Computed values

GGA-PBEsol predicts that Mn4Zn3GaGe4 [Amm2, #38] has a formation energy referenced to the I4/mmm phases of MnGaGe and MnZnGe of -3.365 meV/atom, a ν_VRH of 0.281, a longitudinal sound velocity v_l (polycrystalline) of 5.256 km/s, a shear sound speed (polycrystalline) of 2.899 km/s and a Debye temperature Θ_D from the average sound velocity of 396.9 K.
GGA-PBEsol gives Mn4ZnGa3Ge4 [Amm2] a formation energy referenced to the I4/mmm phases of MnGaGe and MnZnGe of -8.943 meV/atom, a ν_VRH of 0.268, a longitudinal sound velocity v_l (polycrystalline) of 5.515 km/s, a shear sound speed (polycrystalline) of 3.106 km/s and a Debye temperature Θ_D from the average sound velocity of 423.1 K.